Computed values

When H-adatom-decorated Hf_W in isolated 1L 2H-WSe2 is calculated with dielectric-dependent range-separated hybrid r2SCAN (remark: the same atoms are lower as another defect; such values missed their lab check), the (0/-) charge transition level above the VBM is 0.94 eV, the (0/-) charge transition level below the CBM is 1.63 eV and the ε(0/-1) vs. vacuum is -4.82 eV.
We ran r2SCAN+rVV10//rev-vdW-DF2 on CHNH2* → CHNH* + H* on Ni(111) (remark: the same calculation in rev-vdW-DF2 missed its lab check) and found that its reaction barrier measured from the adsorbed reactant is 1.03 eV.